rhombohedral Ge1 Pr2 S1 [R-3m] by HSE06 (remark: 4f levels left out) -> calculated electronic band gap 0.00 eV
CaY3 [P-6m2] by r2SCAN -> calculated electronic band gap 0.00 eV
tetragonal Cr2 V3 [I4/mmm] by r2SCAN -> crystal density 6.75 g/cc, E_compound − E_competing phases 19 meV atom⁻¹, cohesive energy (E_coh) 4.18 eV/atom, DOS(E_F) 0.96 per eV per atom
tetragonal B1 Ga1 Na2 O4 [I-4] by r2SCAN -> bulk modulus 108 GPa
hexagonal Ge3 Hf5 [P6₃/mcm], (10-10) slab by r2SCAN -> specific surface energy 1.92 J m⁻²
orthorhombic Co1 Sc2 Th1 [Cmcm] by r²SCAN+rVV10 -> shear modulus 33 GPa, modulus of elasticity 84 GPa
spinel CdSc₂Se₄ by r²SCAN+rVV10 -> magnetization M 0.00 μB per atom
tetragonal Al2 Ge1 Te1 [I-42d], start: r²SCAN by G0W0 from r²SCAN -> minimum direct G0W0 band gap (r2SCAN starting point) 1.88 eV, G₀W₀/r²SCAN gap difference E_g(direct) − E_g(fundamental) 0.00 eV
double perovskite Ca₂NiWO₆, (010) slab by r²SCAN+U -> H adsorption energy at an anion site -0.07 eV
rhombohedral B3 Mo1 [R-3m] by r2SCAN -> shear modulus 234 GPa, modulus of elasticity 550 GPa
TaMnIr2 [Fm-3m] by r2SCAN -> Fermi velocity (RMS average) 5.88 10⁵ m/s, a-axis plasma frequency 4.74 eV, plasma frequency along the b axis 4.74 eV, ω_p,c 4.74 eV
Sn2O3 [P21/c] by r²SCAN+rVV10 -> volume 14.9 Å³/atom
rhombohedral Hg1 Mg1 S1 Se1 [R3m] by HSE06 with spin-orbit coupling -> difference between the direct and fundamental band gaps (HSE06+SOC) 0.00 eV, SOC-induced band gap narrowing (HSE06) 0.12 eV
monoclinic Ag2 S1 Se3 Sn1 Zn1 [Cm] by r²SCAN+rVV10 -> volume 25.0 Å³/atom
tetragonal As1 Ca1 K1 [P4/nmm], elements: metals by r2SCAN -> lowest E_f (antisite pair) 1.65 eV
Si2Se [Cmcm] by r2SCAN -> crystal density 3.17 g/cc, E_compound − E_competing phases 58 meV atom⁻¹, cohesive energy (E_coh) 4.16 eV/atom
orthorhombic Ba3 Co1 O5 [Pnma] by r2SCAN -> volume 17.5 Å³/atom
tetragonal Gd1 Ni1 Sb2 [P4/nmm] by r2SCAN -> max. atomic moment 7.10 μ_B, net magnetization 0.00 T, magnitude of the spin polarisation P at the Fermi energy 0.00 %, energy by which FM order is favored over the best competing order -10 meV per magnetic atom
hexagonal Al3 Ru1 Zr2 [P6₃/mmc], (11-20) slab by r2SCAN -> electron work function 4.03 eV
triclinic Ag8 Hg3 Se16 Sn4 W1 [P1], (10-2) slab by r²SCAN+rVV10 -> specific surface energy 0.35 J m⁻²
hcp Lu, (11-20) slab by r2SCAN -> specific surface energy 1.24 J m⁻²
tetragonal Mg24 Ni4 O32 Sr1 Zn3 [I4/mmm] by r²SCAN+U -> crystal density 4.36 g/cc, E_compound − E_competing phases 49 meV atom⁻¹
tetragonal Al4 Fe1 Mn3 [P4/mmm] by r2SCAN -> spin polarization of the current (negative for minority spin) -30 %, smallest principal value of the plasma frequency tensor 3.21 eV, maximum plasma frequency over all directions 4.42 eV, resistivity × mean free path (ρλ) 16.1 10⁻¹⁶ Ω m², best-axis ρλ product 12.9 10⁻¹⁶ Ω m², worst-axis ρλ product 18.3 10⁻¹⁶ Ω m²
orthorhombic Ni4 Si4 Zr3 [Immm] by r2SCAN -> shear modulus 117 GPa, modulus of elasticity 289 GPa
tetragonal Ag1 Ga2 Li1 Te4 [I-4] by HSE06 -> magnetization M 0.00 μB per atom
hexagonal Ca1 O1 S1 Zn1 [P6₃mc] by r2SCAN -> calculated electronic band gap 3.39 eV; vs measured: band gap = 3.7 eV (hexagonal)
hexagonal Fe3 Y1 [P6₃/mmc] by r2SCAN -> crystal density 6.74 g/cc, E_compound − E_competing phases 28 meV atom⁻¹, cohesive energy (E_coh) 4.52 eV/atom, DOS(E_F) 0.53 per eV per atom
rhombohedral In4 P4 S1 Zn1 [R3m], Co at the In position (Co_In) by the study of a defect (r²SCAN+rVV10, against HSE06's band edges) -> defect formation energy E_f (E_F at midgap, most favorable chemical potentials) 1.19 eV
fluorite-type RaF₂ by RPA on RPBE's orbitals, for r²SCAN's lowest face -> γ_RPA 0.35 J m⁻²
monoclinic Be1 Ge2 N4 Zn1 [Pc], (010) slab by r2SCAN -> ionization potential 5.65 eV
orthorhombic Ga2 Se2 Sr1 Te2 [Cccm] by r²SCAN+rVV10 (remark: no self-trapped carrier was found) -> self-trapping energy E_ST for electrons 0.00 eV
tetragonal Ag1 In1 Mg2 Te4 [I-42m] by r²SCANh -> magnetization M 0.00 μB per atom